DFT results

B20 MnSi
functional: AM05
density of states within about 0.2 eV of the Fermi level: 0.754 states/eV per atom
spin polarisation near the Fermi level: -25.91 %
largest spin moment on one atom: 0.841 μB
experiment: ordered moment 0.4 μB (B20, for Mn, approximate, low-temperature helical phase)

PtNi3Pb4 (R3m)
functional: LDA
density of states within about 0.2 eV of the Fermi level: 0.534 states/eV per atom

HfNbTi2Si4 (Pmmm)
functional: PBEsol
density of states within about 0.2 eV of the Fermi level: 0.555 states/eV per atom

MnRh6Co (P-6m2), uniaxial strain ∥ [1-100]: -3.6%, transverse dimensions constant
functional: PBE
density of states within about 0.2 eV of the Fermi level: 1.378 states/eV per atom
spin polarisation near the Fermi level: -19.59 %
largest spin moment on one atom: 2.840 μB
energy relative to the unstrained cell: 23.04 meV/atom
uniaxial stress, positive in tension: -15.72 GPa

WVN2 (P4/mmm)
functional: PBE
remark: doubtful
density of states within about 0.2 eV of the Fermi level: 0.761 states/eV per atom
mean Fermi velocity: 4.347 10⁵ m/s

Ti2Mo2CN (I-4m2), +2.4% (100) biaxial strain
functional: PBE
density of states within about 0.2 eV of the Fermi level: 0.794 states/eV per atom
energy relative to the unstrained cell: 16.24 meV/atom
mean in-plane stress, positive in tension: 8.399 GPa

hcp Lu, +3% equibiaxial strain in (0001), other strain components zero
functional: optB88-vdW
density of states within about 0.2 eV of the Fermi level: 1.668 states/eV per atom
mean Fermi velocity: 3.161 10⁵ m/s
energy relative to the unstrained cell: 19.11 meV/atom
mean in-plane stress, positive in tension: 3.404 GPa

Ru2PtCuAl2 (P-4m2)
functional: PBEsol
density of states within about 0.2 eV of the Fermi level: 1.145 states/eV per atom
spin polarisation near the Fermi level: -20.91 %
largest spin moment on one atom: 0.517 μB

Ru7Co (Pmmm)
functional: LDA
density of states within about 0.2 eV of the Fermi level: 1.231 states/eV per atom
largest spin moment on one atom: 0.000 μB

AgIn (P-6m2)
functional: PBEsol
density of states within about 0.2 eV of the Fermi level: 0.284 states/eV per atom
mean Fermi velocity: 11.34 10⁵ m/s

Mo (Fm-3m)
functional: PBEsol
density of states within about 0.2 eV of the Fermi level: 1.274 states/eV per atom
mean Fermi velocity: 5.368 10⁵ m/s

Si4GeC3 (Cm), +1.5% uniaxial strain along [010]
functional: r2SCAN
density of states within about 0.2 eV of the Fermi level: 0.086 states/eV per atom

HfTi2N3 (I4/mmm), +1.5% (001) biaxial strain
functional: LDA
density of states within about 0.2 eV of the Fermi level: 0.398 states/eV per atom

NiAs-type TiSb
functional: LDA
density of states within about 0.2 eV of the Fermi level: 0.918 states/eV per atom
mean Fermi velocity: 2.465 10⁵ m/s

PbWS2Se2 (P2/m)
functional: LDA
remark: doubtful
density of states within about 0.2 eV of the Fermi level: 0.355 states/eV per atom

SnSi4CGe4 (R3m), at 1 GPa
functional: r2SCAN
density of states within about 0.2 eV of the Fermi level: 0.098 states/eV per atom

TiMo (Cmmm)
functional: PBE
density of states within about 0.2 eV of the Fermi level: 1.218 states/eV per atom
mean Fermi velocity: 4.371 10⁵ m/s

ZrLi (P4/nmm)
functional: PBEsol
remark: doubtful: it relaxed to a cell whose proportions differ from the given one's by over 8%
density of states within about 0.2 eV of the Fermi level: 0.853 states/eV per atom
mean Fermi velocity: 2.414 10⁵ m/s

TiSnTaS6, 2D slab
functional: LDA
density of states within about 0.2 eV of the Fermi level: 0.203 states/eV per atom

CoCuAl2 (P4/mmm)
functional: LDA
density of states within about 0.2 eV of the Fermi level: 0.483 states/eV per atom
mean Fermi velocity: 4.477 10⁵ m/s

Re2Zn (I4/mmm)
functional: SCAN
density of states within about 0.2 eV of the Fermi level: 0.355 states/eV per atom
mean Fermi velocity: 5.300 10⁵ m/s

Co2Ni2Al3 (R-3m), +2.4% equibiaxial strain in (0001), other strain components zero
functional: PW91
density of states within about 0.2 eV of the Fermi level: 1.089 states/eV per atom
spin polarisation near the Fermi level: -44.31 %
largest spin moment on one atom: 1.146 μB

La2NiZnSb4 (P-4m2), -2.4% biaxial strain in the (110) plane
functional: PW91
density of states within about 0.2 eV of the Fermi level: 0.321 states/eV per atom

Pb2Si2CGe3 (Pm)
functional: r2SCAN
density of states within about 0.2 eV of the Fermi level: 0.101 states/eV per atom